Simulation summary

ordered Si0.5Ge0.5O2 in Cmmm
functional: RPBE
E_form: -1.84 eV per atom

CuMn3P4O16 in Pm
functional: PBE+U
mean atomic volume: 12.6 Å³/atom

antiperovskite SnSr3O in Pm-3m
functional: DFT (PBE)
wavenumber of the lowest-lying optical phonon at the Brillouin zone centre (negative if imaginary): 76.41 cm^-1

CuZr in Cm, -1.5% biaxial strain in the (010) plane
functional: DFT (PBE)
DOS near EF (about ±0.2 eV): 1.037 states/eV per atom
strain energy: 4.262 meV atom⁻¹
mean in-plane normal stress in the tension-positive convention: -2.683 GPa